Crystal, Case, Functional, Remark, ¹⁷O QCC (C_Q) [MHz]
a-InGaZnO4, "O atom (bonded to 1 Ga and 2 Zn; 3.50 Å from the defect) at interstitial H (charge +1; as a hydroxyl; nearest metals Ga at 2.5 Å, Zn at 2.5 Å, Zn at 2.7 Å, Ga at 2.8 Å and Ga at 3.0 Å)", HSE06 on r²SCAN geometries, such values missed their lab check; a learned potential made the glass; includes a lasting rearrangement of the glass, -3.07